Li₂HgSnSe₄ (I4̄2m) by r2SCAN+SOC => ΔSO 0.36 eV, spin splitting of the valence band 6 meV, valence-band spin-splitting coefficient α 0.26 eV Å, conduction-band spin splitting Δc 0.00 meV
AgMg₂GaTe₄ (I4̄2m) by r2SCAN+SOC => ΔSO 0.68 eV, spin splitting of the valence band 5 meV, valence-band spin-splitting coefficient α 0.22 eV Å, conduction-band spin splitting Δc 0.00 meV, k-linear conduction-band spin-splitting coefficient 0.06 eV Å
LaY₂ScS₆ (R3) by r2SCAN+SOC => ΔSO 0.10 eV, spin splitting of the valence band 0.00 meV, valence-band spin-splitting coefficient α 0.05 eV Å, conduction-band spin splitting Δc 3 meV
SrLa₂Se₄ (I4̄2d) by r2SCAN+SOC => ΔSO 0.43 eV, spin splitting of the valence band 0.00 meV, conduction-band spin splitting Δc 0.00 meV, k-linear conduction-band spin-splitting coefficient 0.06 eV Å
CuAu-I GaAlAs₂ by r2SCAN+SOC => ΔSO 0.31 eV, spin splitting of the valence band 0.00 meV, conduction-band spin splitting Δc 1 meV, k-linear conduction-band spin-splitting coefficient 0.11 eV Å
AgCd2AlSe4 (I-42m) by r2SCAN+SOC => ΔSO 0.25 eV, spin splitting of the valence band 37 meV, valence-band spin-splitting coefficient α 0.32 eV Å, conduction-band spin splitting Δc 0.00 meV
LiScS₂ (R3̄m) by r2SCAN+SOC => ΔSO 0.096 eV, spin splitting of the valence band 0.00 meV, valence-band spin-splitting coefficient α 0.00 eV Å, conduction-band spin splitting Δc 0.00 meV, k-linear conduction-band spin-splitting coefficient 0.00 eV Å
SrCa₅Te₆ (C2/m) by r2SCAN+SOC => ΔSO 0.87 eV, spin splitting of the valence band 0.00 meV, valence-band spin-splitting coefficient α 0.00 eV Å, conduction-band spin splitting Δc 0.00 meV, k-linear conduction-band spin-splitting coefficient 0.00 eV Å
CuCoPdO₄ (Imma) by r2SCAN+SOC => ΔSO 0.11 eV, spin splitting of the valence band 0.00 meV, valence-band spin-splitting coefficient α 0.00 eV Å, conduction-band spin splitting Δc 0.00 meV, k-linear conduction-band spin-splitting coefficient 0.00 eV Å
stannite-type Cu₂CdSiTe₄ by r2SCAN+SOC => ΔSO 0.50 eV, spin splitting of the valence band 2 meV, valence-band spin-splitting coefficient α 0.16 eV Å, conduction-band spin splitting Δc 27 meV, k-linear conduction-band spin-splitting coefficient 0.61 eV Å
Sr3BiI3 (Pm-3m) by r2SCAN+SOC => ΔSO 1.61 eV, spin splitting of the valence band 0.00 meV, valence-band spin-splitting coefficient α 0.00 eV Å, conduction-band spin splitting Δc 0.00 meV, k-linear conduction-band spin-splitting coefficient 0.00 eV Å
LiCuGa₂Se₄ (I4̄2m) by r2SCAN+SOC => ΔSO 0.15 eV, spin splitting of the valence band 0.00 meV, valence-band spin-splitting coefficient α 0.10 eV Å, conduction-band spin splitting Δc 0.00 meV, k-linear conduction-band spin-splitting coefficient 0.16 eV Å
LiAl₅S₈ (F4̄3m) by r2SCAN+SOC => ΔSO 0.084 eV, spin splitting of the valence band 0.00 meV, conduction-band spin splitting Δc 0.00 meV
Ba₂OsH₆ (Fm3̄m) by r2SCAN+SOC => ΔSO 0.43 eV, spin splitting of the valence band 0.00 meV, valence-band spin-splitting coefficient α 0.00 eV Å, conduction-band spin splitting Δc 0.00 meV, k-linear conduction-band spin-splitting coefficient 0.00 eV Å
CsNaCdSe₂ (I4̄m2) by r2SCAN+SOC => ΔSO 0.36 eV, spin splitting of the valence band 0.00 meV, conduction-band spin splitting Δc 0.00 meV, k-linear conduction-band spin-splitting coefficient 0.07 eV Å
wurtzite zinc selenide (P6₃mc) by r2SCAN+SOC => ΔSO 0.37 eV, spin splitting of the valence band 0.00 meV, conduction-band spin splitting Δc 0.00 meV
Ti₂RuPdSb₂ (I4̄2d) by r2SCAN+SOC => ΔSO 0.13 eV, spin splitting of the valence band 0.00 meV, conduction-band spin splitting Δc 0.00 meV
FrK2Sb (Fm-3m) by r2SCAN+SOC => ΔSO 0.57 eV, spin splitting of the valence band 0.00 meV, valence-band spin-splitting coefficient α 0.00 eV Å, conduction-band spin splitting Δc 0.00 meV, k-linear conduction-band spin-splitting coefficient 0.00 eV Å
Ac(OH)S (P3m1) by r2SCAN+SOC => ΔSO 0.33 eV, spin splitting of the valence band 0.00 meV, conduction-band spin splitting Δc 3 meV, k-linear conduction-band spin-splitting coefficient 0.17 eV Å
Y₂ScInS₆ (R3) by r2SCAN+SOC => ΔSO 0.10 eV, spin splitting of the valence band 0.00 meV, valence-band spin-splitting coefficient α 0.06 eV Å, conduction-band spin splitting Δc 0.00 meV
B₂AsP (P4̄m2) by r2SCAN+SOC => ΔSO 0.14 eV, spin splitting of the valence band 0.00 meV, conduction-band spin splitting Δc 0.00 meV
Li₃YSc₂Te₆ (C2/m) by r2SCAN+SOC => ΔSO 0.93 eV, spin splitting of the valence band 0.00 meV, valence-band spin-splitting coefficient α 0.00 eV Å, conduction-band spin splitting Δc 0.00 meV, k-linear conduction-band spin-splitting coefficient 0.00 eV Å
KNa₂Sb (Fm3̄m) by r2SCAN+SOC => ΔSO 0.54 eV, spin splitting of the valence band 0.00 meV, valence-band spin-splitting coefficient α 0.00 eV Å, conduction-band spin splitting Δc 0.00 meV, k-linear conduction-band spin-splitting coefficient 0.00 eV Å
CuCd2GaSe4 (I-42m) by r2SCAN+SOC => ΔSO 0.15 eV, spin splitting of the valence band 10 meV, valence-band spin-splitting coefficient α 0.20 eV Å, conduction-band spin splitting Δc 0.00 meV, k-linear conduction-band spin-splitting coefficient 0.07 eV Å
tungsten(VI) oxide (Im3̄) by r2SCAN+SOC => ΔSO 0.020 eV, spin splitting of the valence band 0.00 meV, valence-band spin-splitting coefficient α 0.00 eV Å, conduction-band spin-orbit splitting ΔSO 0.55 eV, conduction-band spin splitting Δc 0.00 meV
BaMg₂Ga₂N₄ (Cm) by r2SCAN+SOC => ΔSO 0.055 eV, spin splitting of the valence band 0.00 meV, valence-band spin-splitting coefficient α 0.15 eV Å, conduction-band spin splitting Δc 0.00 meV, k-linear conduction-band spin-splitting coefficient 0.05 eV Å
ZrPdSn (F-43m) by r2SCAN+SOC => ΔSO 0.12 eV, spin splitting of the valence band 0.00 meV, conduction-band spin splitting Δc 4 meV, k-linear conduction-band spin-splitting coefficient 0.20 eV Å
LiTlBr₄ (I4̄) by r2SCAN+SOC => ΔSO 0.44 eV, spin splitting of the valence band 0.00 meV, conduction-band spin splitting Δc 0.00 meV, k-linear conduction-band spin-splitting coefficient 0.08 eV Å
double perovskite Ba₂InSbO₆ by r2SCAN+SOC => ΔSO 0.018 eV, spin splitting of the valence band 0.00 meV, valence-band spin-splitting coefficient α 0.00 eV Å, conduction-band spin splitting Δc 0.00 meV, k-linear conduction-band spin-splitting coefficient 0.00 eV Å
CsK₂TaTe₄ (I4̄2m) by r2SCAN+SOC => ΔSO 0.42 eV, spin splitting of the valence band 6 meV, valence-band spin-splitting coefficient α 0.17 eV Å, conduction-band spin splitting Δc 3 meV, k-linear conduction-band spin-splitting coefficient 0.10 eV Å
wurtzite beryllium telluride (P6₃mc) by r2SCAN+SOC => ΔSO 0.94 eV, spin splitting of the valence band 0.00 meV, conduction-band spin splitting Δc 0.00 meV, k-linear conduction-band spin-splitting coefficient 0.17 eV Å
SrLaAgSe2S (Cmcm) by r2SCAN+SOC => ΔSO 0.16 eV, spin splitting of the valence band 0.00 meV, valence-band spin-splitting coefficient α 0.00 eV Å, conduction-band spin splitting Δc 0.00 meV, k-linear conduction-band spin-splitting coefficient 0.00 eV Å